Simulation summary

Task: estimate the PET-OMAD-S (machine-learned potential) result for hexagonal GeZr (space group P6_3/mmc, no. 194) (atoms initially in the NiAs-type arrangement).
Answer: cell volume per atom 20.7 A^3/atom

Q: What does PBEsol give for cubic FeInNbRu (space group F-43m, no. 216)?
A: The cell volume per atom is 14.9 A^3/atom.